DFT results

According to DD-r2SCAN, a La-on-Hf substitution in monoclinic HfO2 (P21/c) (total spin moment of 3 μB in the +2 charge state and 2 μB in the +1 charge state) (remark: the same atoms are lower as another defect; the host itself traps this carrier about as well) has a (2+/+) level relative to the valence band maximum of 0.72 eV and a (2+/+) level's depth below the conduction band minimum of 5.86 eV.